Calculated properties

formula  symmetry  functional  remark  computed band gap [eV]
As1 La2 P3 Pd4  P-4m2  HSE06  -  0.0
Cu3 F5 O1  P-1  HSE06  -  1.5
Bi2 Cs3 La1 Se6  C2/m  HSE06  -  2.6
Cr4 Pu1 Se8  R-3m  HSE06  -  0.0
Ca1 Hf2 O6 Sr1  Imm2  HSE06  -  5.8
Cu3 Fe4 O24 P6  P-1  HSE06  -  3.5
LiRh(IO3)4  P-1  r²SCAN+rVV10  -  1.8
Pr1 S3 Sc1  Pnma  HSE06  4f levels left out  2.9